Computed values

Formula, Symmetry, Theory, Remark, Result
Hf3C, "R-3m, #166", r2SCAN, -, bulk modulus B0 139 GPa
SrV2O6, Pnma, r2SCAN, -, bulk modulus B0 84 GPa
Co3Ni4Ga5, Pmm2, r2SCAN, the magnetic order is undecided, largest local moment 2.16 μB; magnetisation μ0M 0.43 T; absolute value of the spin polarization at EF 25 %; energy change from FM to the most stable non-FM ordering 0.0 meV per magnetic atom
Hf3Mo2Si3(0001), "P6_3/mcm, #193", r2SCAN, -, WF 3.9 eV